| Crystal | Case | Functional | Remark | ΔEB(Ni 2p3/2) relative to the substrate line [eV] | Initial-state component of the Ni 2p3/2 binding energy shift with respect to the substrate line [eV] | Ni 2p3/2 core-level shift from the substrate line (final-state part only) [eV] |
|---|---|---|---|---|---|---|
| NiSi(010) (clean surface, Pnma indexing, b = shortest axis) | surface Ni atom (bonded to 4 Si, and to Cl of the adsorbate; 0.2 Å above the adsorbate-free surface's top heavy atom; one of 2 alike) beside reacted WOCl4 (split into Cl3OW (on Ni and Si) and Cl (on Si)), coverage 0.89 per nm² | r2SCAN ΔSCF on r2SCAN+rVV10 geometries | its lab check passed, but had no case like this; the thin slab distorts; the surface is metastable, as it has a lower form; other products may be lower | -0.93 | -0.84 | -0.09 |